Computed values

polar orthorhombic hafnium dioxide [Pca2₁], C-vacancy pair (CO–VO), charge -4, at a 3-fold site of O, C1 symmetry, local vibrational mode: the only one, mainly a stretch of Hf-C by r2SCAN meta-GGA (remark: its lab check passed, but had no case like this) => isotope shift of the harmonic wavenumber (¹³C in place of ¹²C at the defect's C) -27.5 cm-1